First-principles data

Calculations on V₅Co [P2/m, No. 10] with BEEF-vdW yield an average volume per atom of 12.8 Å3/atom.
With GGA-PBEsol, we obtain for NbWMo4 [Cmm2] an average volume per atom of 15.7 Å3/atom.